Calculated properties

Q: What does r2SCAN give for HfN3Ti2 (P-3m1, #164)?
A: The calculated Eg is 0.00 eV.

Q: What does HSE06 give for ordered MgGeAs0.5P1.5 (C2, #5)?
A: The calculated Eg is 2.00 eV.